- Cu substituting for Co at the coincidence interface of Si-terminated CoSi2(111) with Ti(0001), Γ = 1/0.86 atoms/nm², 7:12 interface supercell, twisted by 10.9°, Ti lattice strained -2.2% and -2.2%: r2SCAN (remark: not checked against measurements; an idealized interface, with no sites tried inside the Ti; the partner has distorted; the fracture surfaces are metastable; the host has moments that may be an artifact; the interface was relaxed in a higher electronic state; the conductor would break within itself first) free-surface segregation energy from a substitutional site in bulk CoSi2 (negative if bound) (solute on the Ti fracture surface) 0.71 eV
- P substituting for Co at the coincidence interface of Si-terminated CoSi2(111) with Ta-terminated WC-type TaN(0001), Γ = 1/0.86 atoms/nm², 7:12 interface supercell, twisted by 10.9°, TaN lattice strained -2.2% and -2.2%: r2SCAN (remark: not checked against measurements; an idealized interface, with no sites tried inside the TaN; the conductor would break within itself first) free-surface segregation energy from a substitutional site in bulk CoSi2 (negative if bound) (solute on the TaN fracture surface) -2.42 eV
- Al occupying an interfacial Si site in the coincidence-matched Si-terminated CoSi$_2$(111)/β-Si$_3$N$_4$(0001) heterostructure, Γ = 1/0.49 atoms/nm², 4:1 interface supercell, twisted by 0°, Si$_3$N$_4$ lattice strained -1.2% and -1.2%: r2SCAN (remark: not checked against measurements; an idealized interface, with no sites tried inside the Si3N4; the fracture surfaces are metastable; includes a transfer of charge that parted faces wouldn't have) free-surface segregation energy from a substitutional site in bulk CoSi2 (negative if bound) (solute on the Si3N4 fracture surface) 1.07 eV
- Cl substituting for Si at the coincidence interface of Si-terminated CoSi2(111) with bcc Ta(110), Γ = 1/1.22 atoms/nm², 5:8 interface supercell, twisted by 24.7°, Ta lattice strained 0.5% and -1.5%: r2SCAN (remark: not checked against measurements; an idealized interface, with no sites tried inside the Ta; the conductor would break within itself first) free-surface segregation energy from a substitutional site in bulk CoSi2 (negative if bound) (solute on the CoSi2 fracture surface) -3.64 eV
- Cl substituting for Co at the coincidence interface of Si-terminated CoSi2(111) with two sheets of graphene, one solute atom per 1.10 nm², matched at 3:7 surface cells, rotated by 10.9°, graphene strained by 0.1% and 0.1%: r²SCAN+rVV10 (remark: not checked against measurements; an idealized interface, with no sites tried inside the graphene) free-surface segregation energy from a substitutional site in bulk CoSi2 (negative if bound) (solute on the graphene fracture surface) -1.22 eV